Calculated properties

| Compound | Space group | Method | Result |
|---|---|---|---|
| ScBiSr₂O₆ | P2₁/c, no. 14 | r2SCAN | crystal density 6.31 g cm⁻³; energy relative to competing phases -57 meV per atom; E_coh per atom 5.37 eV per atom |
| Sn₂Ca₆Sr₃GeS₁₂ | Pmm2, no. 25 | r²SCAN+rVV10 | cell volume per atom 24 Å3/atom |
| Mg3H4O | P3m1 | HSE06 | calculated energy band gap 5.3 eV |
| LaErSc2O6 | Pmc21 | r2SCAN | cell volume per atom 13 Å3/atom |
| BN | F-43m | r²SCAN+rVV10 | magnetic moment per atom 0.0 Bohr magnetons per atom |
| Al₄CaAs₄ | P-3m1, no. 164 | r2SCAN | magnetic moment per atom 0.0 Bohr magnetons per atom |
| Zn₂Ag₂GeSiTe₆ | P2₁, no. 4 | an optimally tuned hybrid with spin-orbit coupling | calculated energy band gap 2.0 eV |
| Sc₂BC₂ | I4/mmm, no. 139 | PBEsol | bulk modulus 148 GPa |
| FeMn₄S₅ | P4/nmm, no. 129 | r2SCAN | bulk modulus 68 GPa |
| CoNiO₂ | P4/mmm, no. 123 | r²SCAN+U | calculated energy band gap 2.7 eV |
| Ti₂Cu₇NaSe₈ | F-43m, no. 216 | HSE06 | crystal density 5.12 g cm⁻³; energy relative to competing phases 16 meV per atom |
| scandium niobate | I4₁md, no. 109 | r2SCAN | shear modulus 93 GPa; Young's modulus 243 GPa |